{"compound": "InHOSe", "space_group": "P21/m", "method": "MACE-MPA-0 (machine-learned potential)", "volume per atom [Å3/atom]": 18}
{"compound": "BaTl2As2", "space_group": "R-3m", "method": "MACE-MPA-0 (machine-learned potential)", "bulk modulus K [GPa]": 28}